| Crystal | Space group | System | Theory | Remark | Calculated band gap [eV] |
|---|---|---|---|---|---|
| (100)-oriented ordered Sr0.2Ca0.8S surface | C2/m, monoclinic | slab thickness = 17.5 Å | HSE | - | 2.21 |
| (10-10)-oriented Ge2Ir2LaMg surface | P-3m1, trigonal | slab thickness = 11.2 Å | HSE | - | 0.00 |
| Ta3CSe3 | R-3 | sheet, 1 layer | HSE06+D3(BJ) | doubtful | 0.29 |
| In5NP2Sb2 | R3m | (11-20) surface, 6.3 Å film | r2SCAN+SOC | doubtful: the cells may differ in a second way, such as a distortion that only some of them made, so their differences needn't come from the stated change | 0.75 |
| CuIr2Nb | - | (100) surface slab, film thickness ca. 8 Å, Miller indices {110} in the underlying tetragonal lattice, Zn substitution at the outermost Cu positions | HSEsol+SOC | - | 0.00 |
| Ba6N6OOs2 | R-3, rhombohedral | - | HISS | doubtful: the cell isn't fully relaxed | 0.00 |
| Cl6CrLa | Fm-3m, cubic | - | RS-DDH | - | 4.23 |
| (010)-oriented Ge2Sc2Se5 surface | Cm, monoclinic | slab thickness = 10.9 Å | HISS | - | 2.43 |
| Au2La8Pt | - | (110) surface slab, around 10 Å in thickness, indices relative to the ordered structure's axes, outermost La exchanged for Y | HISS | - | 0.00 |
| AgAuMg2 | - | (110) surface slab, t ≈ 9 Å, outermost Ag atoms replaced with Cu | GGA-PBEsol | - | 0.00 |
| (010)-oriented ordered In0.6Ga0.4As0.8Sb0.2 surface | Cm, monoclinic | slab thickness = 6.4 Å | HISS | - | 1.11 |
| Te2Zr | C2/m, monoclinic | - | vdW-DF3-opt1 | - | 0.00 |
| (110)-oriented Co2Ni2Pd surface | I4/mmm, tetragonal | slab thickness = 7.2 Å | HSE | - | 0.00 |
| (11-20)-oriented ordered Ga0.5Al0.5P0.75As0.25 surface | P3m1, trigonal | slab thickness = 9.7 Å | r²SCAN | - | 1.94 |
| Sc5SiSe4 | - | (100) film, about 9 Å thick ({310} on the underlying cubic axes), with Te for the outermost Se | WC | - | 0.00 |
| ordered Mg0.8Zn0.2S0.2Te0.4Se0.4 | P1, triclinic | - | r2SCAN+rVV10 | - | 2.77 |